compound, symmetry, system, theory, remark, result
cubic titanium ditelluride, Pa-3, -, r²SCAN+D3(BJ)+SOC, -, DOS within ~0.4 eV of E_F 0.540 states/eV per atom; maximum site-projected spin moment 1.374 Bohr magnetons; largest single-atom μ_orb (magnitude) 0.055 Bohr magnetons; energy difference ΔE with respect to the octahedral 1T phase 238.0 meV/atom
Ta6Al7, R-3m, -1% uniaxial strain along [11-20], LDA, -, DOS within ~0.4 eV of E_F 0.591 states/eV per atom
MgZnCu2N, P4/mmm, -, PBEsol+SOC, -, DOS within ~0.4 eV of E_F 0.341 states/eV per atom
TiNbSb, Pnma, -, WC, -, DOS within ~0.4 eV of E_F 0.634 states/eV per atom
monoclinic CoNi2Pt3Al6, Pm, fixed CoNi2Cu3Al6 cell, HSE06, -, DOS within ~0.4 eV of E_F 0.234 states/eV per atom; spin polarization near the Fermi level -8.90 %; maximum site-projected spin moment 1.560 Bohr magnetons
tetragonal CrAg2, I4/mmm, -, rev-vdW-DF2, -, DOS within ~0.4 eV of E_F 0.506 states/eV per atom; maximum site-projected spin moment 3.529 Bohr magnetons
trigonal NbW3S7Te, P3m1, -, LDA, -, DOS within ~0.4 eV of E_F 0.219 states/eV per atom
rhombohedral RuCo2Ni2Si10, R3m, under uniaxial strain of +1.2% in the [0001] direction, GGA-PBEsol, -, DOS within ~0.4 eV of E_F 0.268 states/eV per atom; strain energy 1.260 meV/atom; σ_uniaxial (tensile > 0) 2.785 GPa
Co2Pt2Ni3Al7, P4/mmm, -2% biaxial strain in the (001) plane, HSE06, -, DOS within ~0.4 eV of E_F 0.259 states/eV per atom; strain energy 7.245 meV/atom; average in-plane stress (tensile positive) -5.183 GPa
MnPd4CuGa2, P4/mmm, at 6 GPa, LDA, -, DOS within ~0.4 eV of E_F 0.413 states/eV per atom; maximum site-projected spin moment 3.429 Bohr magnetons
tetragonal Cu2PtNiAl4, P4/mmm, -, r²SCAN, -, DOS within ~0.4 eV of E_F 0.226 states/eV per atom
Ba5SrLa2In8, I4/mmm, -, GGA-PBEsol, -, DOS within ~0.4 eV of E_F 0.732 states/eV per atom
MnRh2SeO8, P2/m, on the lattice of MnRh2TeO8, OFR2, -, DOS within ~0.4 eV of E_F 0.442 states/eV per atom; spin polarization near the Fermi level 24.90 %; maximum site-projected spin moment 2.517 Bohr magnetons
SrCaTi4O8, Amm2, -, r²SCAN+D3(BJ), -, DOS within ~0.4 eV of E_F 0.406 states/eV per atom
hexagonal RbFeI3, P63/mmc, 90° spin spiral, GGA-PBEsol, -, DOS within ~0.4 eV of E_F 0.742 states/eV per atom; maximum site-projected spin moment 3.291 Bohr magnetons; ΔE vs. the FM-start solution 8.719 meV per Fe atom
orthorhombic Y2Pt, Pnma, "biaxial ε_∥ = -2%, (100) plane", r²SCAN, -, DOS within ~0.4 eV of E_F 0.904 states/eV per atom; strain energy 7.488 meV/atom; average in-plane stress (tensile positive) -2.335 GPa
trigonal Ni3Au6Sn2Bi, P3m1, -, r²SCAN, -, DOS within ~0.4 eV of E_F 0.489 states/eV per atom
trigonal MoReS4, P-3m1, pressure: 1 GPa, LDA, -, DOS within ~0.4 eV of E_F 0.556 states/eV per atom
rhombohedral In7NSb6, R3m, -, GAM, -, DOS within ~0.4 eV of E_F 0.143 states/eV per atom
monoclinic ordered Zr0.5Ti0.5AsSe, C2/m, -, LDA, -, DOS within ~0.4 eV of E_F 0.230 states/eV per atom
orthorhombic Cu3AsTe4, Pmn21, -, LDA, -, DOS within ~0.4 eV of E_F 0.447 states/eV per atom
monoclinic ordered ScSi0.25Ge0.75, Cm, Cm ordered phase, TM, -, DOS within ~0.4 eV of E_F 0.505 states/eV per atom
orthorhombic InYS2, Cmme, -, GGA-PBEsol, -, DOS within ~0.4 eV of E_F 0.207 states/eV per atom
tetragonal Ti4Ru2NiAl9, P4mm, under uniaxial strain of +3% in the [001] direction, HISS, -, DOS within ~0.4 eV of E_F 0.452 states/eV per atom; strain energy 5.370 meV/atom; σ_uniaxial (tensile > 0) 4.087 GPa
hexagonal CaCo3CuB, P6/mmm, -, r²SCAN+SOC, -, DOS within ~0.4 eV of E_F 0.738 states/eV per atom; maximum site-projected spin moment 1.082 Bohr magnetons; largest single-atom μ_orb (magnitude) 0.065 Bohr magnetons
orthorhombic LaCu2AsP, Fmm2, -, r²SCAN, -, DOS within ~0.4 eV of E_F 0.362 states/eV per atom; relative energy E_rel (reference: Cmcm ordering) -1.172 meV/atom
orthorhombic Zr4VMo5Ir2, Amm2, -, MS1, -, DOS within ~0.4 eV of E_F 0.783 states/eV per atom
Sc3CdIr4Rh4Al4, P-43m, -, GGA-PBEsol, doubtful, DOS within ~0.4 eV of E_F 0.205 states/eV per atom
VAu6Ni, P4/mmm, -, GGA-PBEsol, -, DOS within ~0.4 eV of E_F 0.984 states/eV per atom; maximum site-projected spin moment 2.288 Bohr magnetons
MgCdY6Zn4, P4/mmm, -, HSE06, -, DOS within ~0.4 eV of E_F 0.662 states/eV per atom
orthorhombic Ag2HgSnTe4, Amm2, -, TASK, -, DOS within ~0.4 eV of E_F 0.252 states/eV per atom
tetragonal Sr3Sc2O7, I4/mmm, -, r²SCAN, -, DOS within ~0.4 eV of E_F 0.915 states/eV per atom